DFT results

Within PBE+D3(BJ), a 2D sheet of ordered Zr₀.₅Ti₀.₅Te₂ [P2/m] (layer number N = 1) is found to have a cleavage energy of 0.6 J/m2.

A 2D sheet of 1T-SnSSe (5 layers thick) was studied in PBE+D3(BJ), where its cleavage energy equals 0.4 J/m2.

A 2D sheet of LaYGeI₂ [R3m] (layer number N = 1) was studied in PBE+D3(BJ), where its cleavage energy equals 0.3 J/m2.

Within PET-OMat-S+D3(BJ) (machine-learned potential), a sheet of beta-HfNBr [R-3m] (2 layers) is found to have a cleavage energy of 0.3 J/m2.